DFT results

## V3Al (space group Pm-3n, no. 223)
optB88-vdW results
net magnetic moment: 0.21 μB/atom

## BaAs3 (space group P21/c)
r2SCAN results
shortest distance between two atoms: 2.422 Å

## Pd2AgAuZn (space group Cmcm, no. 63)
HSE06 results
bulk modulus: 133 GPa

## monoclinic AlNbO4 (space group C2/m, no. 12), Hf_Al defect, doped with 25% hafnium
PBEsol results
remark: doubtful
net spin moment of the cell: 0.173 μB

## MgVN2 (space group R-3m), (11-20) surface, 7.2 Å film
PBEsol results
net magnetic moment: 0.02 μB/atom

## Sn2SiGe3 (space group I-4m2), neutral Ge-on-Sn antisite, 30-atom cell, from the pure elements
optPBE-vdW results
remark: doubtful: it includes the strain energy of another functional's geometry
formation energy: -0.27 eV

## L10 NiPt
EAM (force field) results
volume: 12.6 Å³/atom

## BaPdO3 (space group C2/m, no. 12)
PBEsol+DMFT results
largest lasting moment of a d shell in the paramagnet: 0.000 μB
largest instantaneous moment of a d shell: 1.106 μB